{"compound": "defect chalcopyrite cadmium gallium selenide", "system": "mobile holes (h⁺)", "method": "HSE06 with spin–orbit coupling", "highest power factor over relaxation time (300 K) [×10¹⁰ W/(m K² s)]": 10, "highest power factor over relaxation time (600 K) [×10¹⁰ W/(m K² s)]": 30, "highest power factor over relaxation time (900 K) [×10¹⁰ W/(m K² s)]": 47}
{"compound": "Ni19Ge12", "space_group": "C2", "system": "temperature: 300 K", "method": "r2SCAN", "remark": "metallic, and in good metals electrons carry most of the heat; the lattice part leaves out scattering by electrons, so may be too high", "lattice thermal conductivity [W/(m K)]": 1.4, "isotopically pure lattice thermal conductivity [W/(m K)]": 1.4, "lattice thermal conductivity in 100 nm grains [W/(m K)]": 1.3, "lattice thermal diffusivity [mm²/s]": 0.44, "isochoric heat capacity [MJ/(m³ K)]": 3.13, "heat capacity weighted anharmonic linewidth percent of frequency": 4.4}